{"formula": "ruthenium sesquisilicide", "sg": "#60", "xc": "DFT-r2SCAN", "elastic constant (C11) [GPa]": 353, "elastic constant (C12) [GPa]": 146, "elastic constant (C13) [GPa]": 120, "elastic constant (C22) [GPa]": 409, "elastic constant (C23) [GPa]": 135, "elastic constant (C33) [GPa]": 391}
{"formula": "Cu6 Si1 Zn1", "sg": "#187", "xc": "DFT-r2SCAN", "interband ε2 (0.5 eV)": 67, "interband ε2 (0.75 eV)": 77, "interband ε2 (1 eV)": 54, "interband ε2 (1.25 eV)": 23, "interband ε2 (1.5 eV)": 12, "interband ε2 (2 eV)": 7.4}